{"formula": "CsHgInCl₆", "sg": "P312, No. 149", "xc": "PET-OMat-S (machine-learned potential)", "Hill-averaged shear modulus G_H [GPa]": 4.10, "VRH-averaged elastic modulus E [GPa]": 11.18, "C11 [GPa]": 25.70, "C12 [GPa]": 16.00, "C13 [GPa]": 8.86, "C33 [GPa]": 13.53}